Calculated properties

Compound & Symmetry & Case & Theory & Remark & D(E) averaged from about 0.4 eV below to about 0.4 eV above E_F [states/eV per atom] \\
\hline
C54 TiSi2 & - & Nb_Ti, on 1 of 12 sublattice sites & GGA-PBE & - & 0.333 \\
Pt2GeSi & No. 31 & - & GGA-PBE & - & 0.263 \\
TaAl5 & No. 182 & Hg_Al (site 2 of 3), doped with 10% mercury & r²SCAN+SOC & - & 0.458 \\
Zr2Au & I4/mmm & Ag substituting for Au, 1 in 9 & GGA-PBE & doubtful: the average over energy may be far from the value at the Fermi level itself, and can even change the other way & 0.684 \\
Zr3CN2 & No. 139 & V_N (q = 0), calculated in a cell of 30 atoms & GGA-PBEsol & - & 0.263 \\
MoSiC2 & No. 160 & Bi_Si, on 1 of 7 sublattice sites & r²SCAN & doubtful: the average over energy may be far from the value at the Fermi level itself, and can even change the other way & 0.435 \\
Sc2VN3 & No. 164 & Ti_V, on 1 of 4 sublattice sites & LDA & - & 0.319 \\
WCrSi4 & No. 12 & - & r²SCAN+rVV10 & - & 0.119 \\